Calculated properties

Hf2Zr3Rh (space group R-3m) | SevenNet-l3i5 (machine-learned potential) | bulk modulus B0 115 GPa
H2InCl5 (space group P1) | LDA (remark: without LO-TO splitting) | ω_max(Γ) 2248 cm⁻¹
CrNi2Ag (space group P4/mmm) | MACE-MPA-0 (machine-learned potential) (remark: without LO-TO splitting) | ω_max(Γ) 259 cm⁻¹
KLaO2 (space group P6_3/mmc) | PBEsol | bulk modulus B0 70 GPa